Calculated properties

β-silicon nitride, complex formed by the O interstitial and the O interstitial (O_{i}–O_{i}), charge -2, C1 symmetry, atom: the defect's O with the shorter distance to its nearest Si, with 2 Si as neighbours / DFT-r2SCAN (remark: the defect has a further local mode, which wasn't calculated) / single-atom (Einstein) wavenumber (stiffest axis, with all other atoms held): 826 cm-1 / single-atom (Einstein) wavenumber (middle axis, with all other atoms held): 520 cm-1 / single-atom (Einstein) wavenumber (softest axis, with all other atoms held): 451 cm-1
4H-silicon carbide (P63mc), complex formed by an O-for-C substitution and a Ti-for-Si substitution (O_{C}–Ti_{Si}), 4H polytype, charge 0, Cs symmetry, atom: the defect's O, with 2 Si and 1 Ti as neighbours / HSE06 at r2SCAN's lattice (remark: the ground state's spin is unsure) / single-atom (Einstein) wavenumber (stiffest axis, with all other atoms held): 740 cm-1